DFT results

With ωB97M-V/SMD//B3LYP-D4, we obtain for the Si–N bond-breaking reaction between OH⁻ and a cluster mimicking silicon nitride (SiF3-NHSiH3) under aqueous conditions (6 further explicit waters, etchant at 1 mol/L, associative path) (remark: this method missed its lab check; the change with temperature is unreliable; ωB97M-V's Si-N barriers are far below those from measured etch rates) an overall free-energy barrier ΔG‡ (80 °C, largest climb from the reactants or any earlier minimum) of 63.6 kJ mol⁻¹ and a lg(k/s⁻¹) per bond from Eyring theory at 80 °C and c(etchant) = 1 mol/L of 3.5.

With ωB97M-V/SMD//B3LYP-D4, we obtain for the aqueous reaction Zn(OH)(H2O)2-OZn(OH)(H2O)2 + HBr (Zn-O scission, cluster model of In, Ga, Zn or Sn oxide, e.g. IGZO, ITO) (3 further explicit waters, etchant at 1 mol/L, its parts already together, a path on which the metal first binds the new group) (remark: this method missed its lab check; the change with temperature is unreliable; the metal has fewer neighbors than in many solids, so may react far more easily than its film; the metal may hold too few waters; ωB97M-V's barriers on metals are below measured ones; forms with a further bridge, which can be much lower, were left out) an overall free-energy barrier ΔG‡ (80 °C, largest climb from the reactants or any earlier minimum) of 46.3 kJ mol⁻¹ and a log₁₀(k_TST/s⁻¹) per bond (80 °C, [preassociated etchant] = 1 M) of 6.0.